1. Sn₂S₃Se (space group Cm), two-dimensional (2D) nanosheet, 3 ML: rev-vdW-DF2 (remark: doubtful) electron affinity 5.41 eV
2. NiGa₂S₄ (nickel thiogallate) (space group C2/m): r²SCAN+rVV10 largest spin moment on one atom 1.354 μB
3. InGaPSb (space group P3m1), silicon on the phosphorus site, at a (0001) biaxial strain of +2% (ordered structure's axes), site fraction 1/9: DFT (PBE) density of states within about 0.4 eV of the Fermi level 0.167 states/eV per atom
4. SiO₂ (silicon(IV) oxide) (space group P1), neutral fluorine at an interstitial site, O-rich case, periodic cell with 24 atoms: SevenNet-0 (machine-learned potential) formation energy -0.15 eV